DFT results

ordered CdS0.4Se0.6 (R-3m); GGA-PBEsol; volume 21.2 Å³/atom
Pb3S2Se (P-3m1); DFT-LDA (remark: doubtful: the gap is so narrow that the bands may be inverted); mean electron effective mass 0.10 m_e
LiTiRuBi (F-43m); r²SCAN; density 9.360 g/cm³; mean distance to the nearest neighbour 2.760 Å; lattice constant a 6.374 Å; mean distance from the Bi site to its 8 nearest neighbours 2.760 Å
orthorhombic lanthanum yttriate (Pnma), (001) biaxial strain, ε = +1.2%; HSE; theoretical band gap 6.31 eV
Mg2PtSi (P63/mmc); GGA-PBEsol; density of states within about 0.2 eV of the Fermi level 0.258 states/eV per atom
Ca2CuAl7 (P4mm); HSE; theoretical band gap 0.00 eV
MgZrIrCo (F-43m), (110) biaxial strain, ε = -1.5%; PBEsol+DMFT; largest lasting moment of a d shell in the paramagnet 0.216 μB; largest instantaneous moment of a d shell 1.426 μB; mass enhancement of the quasiparticles 1.432
HfRu2Ga (P4/mmm); GGA-PBEsol; formation energy -0.59 eV/atom
PbBi2TiO6 (R3); r²SCAN; formation energy -1.81 eV/atom
HfTe (Pnma); GGA-PBEsol; density of states within about 0.2 eV of the Fermi level 0.326 states/eV per atom
TaNbMoRh (F-43m); MACE-MPA-0 (machine-learned potential); formation energy -0.27 eV/atom
LaScO3 (lanthanum scandium oxide) (P-6m2), constrained to the LaYO3 lattice; GGA-PBEsol (remark: without LO-TO splitting); highest zone-center phonon frequency 558 cm-1
In2Al2Te3S3 (Cm); r2SCAN+rVV10; mean electron effective mass 0.59 m_e
SrIn2I4 (C2/m); r2SCAN50; theoretical band gap 4.81 eV
YPdP (P63/mmc), +1% biaxial strain in the (0001) plane; HSE; theoretical band gap 0.00 eV
NbRhAu (I4mm); GGA-PBEsol; formation energy -0.33 eV/atom